Crystal & System & Functional & Remark & Electronic energy change of the reaction, ΔE [eV] & Reaction Gibbs energy at 200 °C with all gaseous species at partial pressures of 1 bar [eV] & Reaction Gibbs energy at 300 °C with all gaseous species at partial pressures of 1 bar [eV] & Reaction Gibbs energy at 400 °C with all gaseous species at partial pressures of 1 bar [eV] \\
\hline
reaction IrCp(CO)2(g) + 9/4 H2(g) → Ir(s) + 3/4 CpH(g) + 2 CO(g) + 5/4 CH4(g) & - & rev-vdW-DF2 & this method missed its lab check, putting depositions too far uphill & -0.33 & -0.79 & -0.94 & -1.07 \\
reaction Ru(CH3)Cp(CO)2(g) + 1/3 CH3OH(g) + 37/6 O2(g) → Ru(s) + 19/3 CO2(g) + 2 CO(g) + 14/3 H2(g) & - & optB88-vdW//rev-vdW-DF2 & this method missed its lab check, putting depositions too far uphill & -22.98 & -26.79 & -27.42 & -28.07 \\
reaction TaCl5(g) + 9 SiH3Cl(g) → TaSi2(s) + 7 SiH2Cl2(g) + 13/2 H2(g) & - & RPBE//rev-vdW-DF2 & this method missed its lab check, putting depositions too far uphill & -1.44 & -3.18 & -3.51 & -3.85 \\
reaction Rh(Me-amd)(CO)2(g) + 5/2 O3(g) → Rh(s) + CH3NC(CH3)NCH2(g) + 2 CO2(g) + 5/2 O2(g) + 1/2 H2O(g) & Me-amd: N,N'-dimethylacetamidinate & rev-vdW-DF2 & this method missed its lab check, putting depositions too far uphill & -8.40 & -9.95 & -10.27 & -10.59 \\
reaction 2 Al(C2H5)3(g) + 1/2 [RhCl3]2(g) → RhAl(s) + AlCl3(g) + 3 C2H4(g) + 3 C2H6(g) & - & r²SCAN+rVV10//rev-vdW-DF2 & this method missed its lab check, putting depositions too far uphill & -6.57 & -9.26 & -9.78 & -10.29 \\
CoSi2 deposition via Co(CO)4(g) + Si2H6(g) → CoSi2(s) + 4 CO(g) + 3 H2(g) & - & RPBE//rev-vdW-DF2 & this method missed its lab check, putting depositions too far uphill & 0.82 & -2.23 & -2.80 & -3.37 \\
reaction IrCp(CO)2(g) + Al(CH3)3(g) + H2(g) → IrAl(s) + CpH(g) + 1/3 C2H2(g) + 2 CO(g) + 7/3 CH4(g) & - & rev-vdW-DF2 & this method missed its lab check, putting depositions too far uphill & -1.19 & -2.62 & -2.93 & -3.22 \\
the reaction MoI4(g) + 4/3 NH3(g) → Mo(s) + 2/3 N2(g) + 4 HI(g) & - & r²SCAN+rVV10//rev-vdW-DF2 & this method missed its lab check, putting depositions too far uphill & 2.68 & 0.81 & 0.52 & 0.24 \\
the reaction Ti(N(CH3)2)4(g) + 1/2 [Al(N(CH3)2)3]2(g) + 1/2 H2(g) → TiAl(s) + 4 HN(CH3)2(g) + 3 CH3NCH2(g) & - & r²SCAN+rVV10//rev-vdW-DF2 & this method missed its lab check, putting depositions too far uphill & 6.66 & 2.62 & 1.82 & 1.03 \\
the reaction 2 Ru(chd)(CO)3(g) + 9 SiH2Cl2(g) → Ru2Si3(s) + 2 C6H6(g) + 6 SiHCl3(g) + 6 CO(g) + 8 H2(g) & chd: 1,3-cyclohexadiene & RPBE//rev-vdW-DF2 & this method missed its lab check, putting depositions too far uphill & 1.32 & -5.98 & -7.29 & -8.60 \\
reaction TiCl4(g) + 5/2 SiHCl3(g) + 3/2 H2(g) → TiSi(s) + 3/2 SiCl4(g) + 11/2 HCl(g) & - & r²SCAN+rVV10//rev-vdW-DF2 & this method missed its lab check, putting depositions too far uphill & 4.57 & 3.43 & 3.20 & 2.97 \\
reaction MoH2Cp2(g) + 2 SiH4(g) → MoSi2(s) + 5 C2H2(g) + 5 H2(g) & - & rev-vdW-DF2 & this method missed its lab check, putting depositions too far uphill & 8.92 & 3.49 & 2.48 & 1.46 \\
reaction PtSi(s) + Pt(CH2CHCH2)2(g) → Pt2Si(s) + 7/2 C(s) + 5/2 CH4(g) & - & optB88-vdW//rev-vdW-DF2 & this method missed its lab check, putting depositions too far uphill & -4.94 & -5.74 & -5.89 & -6.04 \\
the reaction 4 RhAl(s) + [Al(N(CH3)2)3]2(g) → 6 AlN(s) + 4 Rh(s) + 3 C(s) + 9 CH4(g) & - & r²SCAN+rVV10//rev-vdW-DF2 & this method missed its lab check, putting depositions too far uphill & -10.77 & -16.17 & -17.12 & -18.06 \\
reaction Ni(iPr-dad)2(g) + Al(CH3CH(CH2)CH3)3(g) → NiAl(s) + 8 CH3CCH(g) + 4 HCN(g) + 23/2 H2(g) & iPr-dad: 1,4-diisopropyl-1,4-diazabutadiene & r²SCAN+rVV10//rev-vdW-DF2 & this method missed its lab check, putting depositions too far uphill & 28.83 & 9.89 & 6.66 & 3.41 \\
reaction 2 Ni(iPr-dad)2(g) + SiHCl3(g) → Ni2Si(s) + 4 CH3CHCH2(g) + 4 CH3CN(g) + 4 C2H4(g) + 4 HCN(g) + 3 H2(g) + 3 HCl(g) & iPr-dad: 1,4-diisopropyl-1,4-diazabutadiene & rev-vdW-DF2 & this method missed its lab check, putting depositions too far uphill & 16.30 & -0.77 & -3.88 & -6.97 \\
reaction 2 Al3Ta(s) + Ta(CH3O)5(g) → 5/3 Al2O3(s) + 2/3 Al4C3(s) + 3 TaC(s) + 15/2 H2(g) & - & rev-vdW-DF2 & this method missed its lab check, putting depositions too far uphill & -13.99 & -18.22 & -18.75 & -19.29 \\
overall reaction TiCl4(g) + 8 SiH3Cl(g) = TiSi2(s) + 6 SiCl2(g) + 12 H2(g) & - & RPBE//rev-vdW-DF2 & this method missed its lab check, putting depositions too far uphill & 8.06 & 2.18 & 1.09 & 0.00 \\
reaction Cu(hfac)(vtms)(g) + 3/2 [AlCl3]2(g) + 7/2 H2(g) → CuAl2(s) + Al(hfac)Cl2(g) + vtms(g) + 7 HCl(g) & hfac: hexafluoroacetylacetonate, vtms: vinyltrimethylsilane, SiC5H12 & rev-vdW-DF2 & this method missed its lab check, putting depositions too far uphill & 6.42 & 4.12 & 3.65 & 3.20 \\